First-principles data

Compound, System, Functional, Remark, Result
bare Rh(111), "C atom (bonded to 3 H and C; one of 2 alike) of intact adsorbed iPrOH, coverage 1.01 per nm²", RPBE ΔSCF on r2SCAN+rVV10 geometries, not checked against measurements, "core-level C 1s binding-energy shift (relative to C bonded to 3 H and C in gaseous iPrOH, after adding the adsorbate-free surface's work function) -1.00 eV"
"O-covered Mo(110) (0.50 ML, threefold sites, 2×1)", "C atom (bonded to H and 2 N; C-N 1.34 Å) of intact adsorbed 1,2,4-triazole, coverage 0.89 per nm²", r2SCAN ΔSCF on r2SCAN+rVV10 geometries, not checked against measurements, "core-level C 1s binding-energy shift (relative to C bonded to H and 2 N in gaseous triazole, 1.32 and 1.36 Å from its heavy neighbours, after adding the adsorbate-free surface's work function) -1.21 eV; initial-state part of the C 1s shift (relative to C bonded to H and 2 N in gaseous triazole, 1.32 and 1.36 Å from its heavy neighbours, after adding the adsorbate-free surface's work function) 1.77 eV; final-state (screening) part of the C 1s shift (relative to C bonded to H and 2 N in gaseous triazole, 1.32 and 1.36 Å from its heavy neighbours, after adding the adsorbate-free surface's work function) -2.98 eV"